Computed values

formula & symmetry & case & method & remark & result & lab value \\
\hline
(110)-oriented monoclinic NbAs$_2$ surface & C2/m & 9.3 Å thick & rev-vdW-DF2 & - & E$_{vac}$ − E$_F$ 5.1 eV & - \\
rhombohedral CsNa$_2$Bi & R$\bar{3}$m & neutral Cs vacancy, 32-atom supercell, referenced to the pure elements & HSE06 hybrid DFT & doubtful: it includes the strain energy of another functional's geometry & formation energy E$_f$ 1.5 eV & - \\
WMoS$_4$ & - & neutral S-on-W antisite in a sheet, 24-atom supercell & DFT (PBEsol) & - & theoretical occupied-unoccupied gap 0.303 eV & - \\
ramsdellite TiO$_2$ & - & P replacing Ti, substitution level 1/8 & DFT (PBEsol) & doubtful: the moment doesn't fit the electron count, so bands are partly filled on this k-mesh & theoretical largest gap near E$_F$ 2.022 eV; theoretical occupied-unoccupied gap 0.000 eV & undoped TiO2 (phase not stated): band gap 3.03 eV (0 K, direct) \\
(100)-oriented tetragonal MoCo$_8$ surface & I4/mmm & 14.9 Å thick & DFT (PBEsol) & - & E$_{vac}$ − E$_F$ 4.7 eV & - \\
tetragonal Ti$_2$MnRh$_2$AuGa$_2$ & P$\bar{4}$m2 & - & DFT (PBEsol) & - & mean atomic volume 14 Å³ per atom & - \\
(101)-oriented tetragonal VRh surface & P4/mmm & 10.8 Å thick & r2SCAN meta-GGA & doubtful: the cells may differ in a second way, such as a distortion that only some of them made, so their differences needn't come from the stated change & average DOS within approximately ±0.2 eV of the Fermi level 0.829 states/eV per atom & - \\
tetragonal La$_2$AgAl$_7$ & P4mm & - & LAK & - & average DOS within approximately ±0.4 eV of the Fermi level 0.326 states/eV per atom & - \\
orthorhombic TlHgAsS$_3$ & Cmce & - & SevenNet-0 (machine-learned potential) & - & ΔH$_f$ -0.2 eV/atom & - \\
tetragonal MoPd$_6$Al & P4/mmm & W replacing Mo, substitution level 1/4 & r2SCAN+rVV10 & - & substitution energy E$_{sub}$ 0.0 eV & - \\
Cd4Hg2SeTe5 & P3m1 & P substituting for Te (site 5 of 5), 1 in 15 & r2SCAN+D4 & - & theoretical largest gap near E$_F$ 0.302 eV; theoretical occupied-unoccupied gap 0.000 eV & - \\
orthorhombic Fe$_3$RuAl$_{12}$ & Amm2 & - & B1WC & doubtful: it includes the strain energy of another functional's geometry & formation energy referenced to the P42/mnm phases of FeAl$_3$ and RuAl$_3$ 3.678 meV/atom & - \\
(010)-oriented monoclinic MgZn$_2$O$_3$ surface & Cc & 9.6 Å thick & HISS & doubtful: it includes the strain energy of another functional's geometry & surface energy σ 1.3 J m-2 & - \\
tetragonal ZnAl$_2$SiAs$_4$ & I$\bar{4}$2m & - & HSE06 hybrid DFT & - & average electron effective mass 0.34 mₑ & - \\
tetragonal Sr$_4$Mg$_3$Al & P4/mmm & neutral Mg vacancy (8-fold site), 32-atom supercell & HSE06 hybrid DFT & - & average DOS within approximately ±0.4 eV of the Fermi level 0.641 states/eV per atom & - \\
pyrite-type GeN$_2$ & - & - & HSE06 hybrid DFT & - & theoretical largest gap near E$_F$ 3.871 eV; theoretical occupied-unoccupied gap 3.871 eV & - \\